Simulation summary

Formula  Space group  System  Theory  Remark  Result
LaPtAl4  Cmcm  -  r²SCAN  -  bulk modulus K 91 GPa
La4N3F  Cmmm  -  r²SCAN  -  cell volume per atom 18 Å³/atom
NaCu2PSe4  I-42m  -  r²SCAN  -  calculated density 4.61 g cm⁻³; decomposition energy ΔE_d (compound minus competing phases) 27 meV/atom; cohesive energy of the solid 3.22 eV atom⁻¹
SrLa3Te4  R-3m  -  r²SCAN+rVV10  -  width of the photon-energy range with indefinite permittivity 0.09 eV; CIELAB chroma 13; CIE L* 45; redness (a*) 13; CIELAB b* 0.0; lowest of the three principal plasma energies 2.23 eV
Hf2TcAl  Fm-3m  (100) surface  r²SCAN  -  E_surf 2.3 J/m2
In3RbS5  P2/m  (101) facet  r²SCAN  -  E_surf 0.3 J/m2
Ruddlesden-Popper Ti2Ca3O7  -  -  Boltzmann equation in r²SCAN  -  off-diagonal share of the lattice thermal conductivity at room temperature from r2SCAN Boltzmann transport 32.09 %; r2SCAN Boltzmann-transport lattice thermal conductivity anisotropy (highest/lowest direction) at room temperature 1.10; smallest eigenvalue of the κ_L tensor at room temperature (r2SCAN-BTE) 3.28 W/m-K; average phonon linewidth-to-frequency ratio at room temperature from the Boltzmann transport equation with r2SCAN 3.80 %; directionally averaged lattice thermal conductivity κ_L at room temperature from the r2SCAN phonon BTE 3.49 W/m-K; direction-averaged κ_L (r2SCAN, 300 K, 20 nm grains) 2.41 W/m-K
Sn3Y10Te3  P-62m  -  r²SCAN+rVV10  -  width of the photon-energy range with indefinite permittivity 0.00 eV; CIELAB chroma 2; CIE L* 72; redness (a*) 1; CIELAB b* 2; lowest of the three principal plasma energies 1.93 eV
Ir2Mg3P2  Cmcm  (112) facet  r²SCAN  -  E_surf 1.2 J/m2
florenskyite (FeTiP)  -  -  r²SCAN  -  E_form -1.0 eV atom⁻¹
Al5Sr5Si  P-6m2  -  r²SCAN  -  cell volume per atom 28 Å³/atom
AgRbPS3  P-1  -  HSE  -  calculated E_g 3.2 eV
AgAlO2  Pna21  -  HSE  -  phonon thermal conductivity along a at room temperature from the BTE with HSE06 force constants 1.97 W/m-K; κ_L along b at room temperature (BTE, HSE06) 2.35 W/m-K; lattice thermal conductivity along the c axis at room temperature (BTE, HSE06) 2.27 W/m-K; phonon mean free path at which the normalized cumulative κ_L reaches 0.5 (BTE with HSE06, T = 300 K) 21.0 nm; isotopically pure mean κ_L at room temperature (HSE06, BTE) 2.20 W/m-K; fractional four-phonon scattering rate Γ_4/Γ_tot of heat-carrying phonons at room temperature from the HSE06 Boltzmann transport equation (BTE) 27.7 %
CaAl2Se2S2  R-3m  -  r²SCAN+rVV10  or more  m_h* along the heaviest direction 50 m0
Li2BaSnTe4  I-42m  -  a thermal average over PBEsol's bands (fitted to HSE06's)  -  n-type conductivity effective mass from HSE06 bands 0.339 m0
AlTcNb  P4/nmm  -  r²SCAN  -  resistivity ρ at 300 K 16 uOhm cm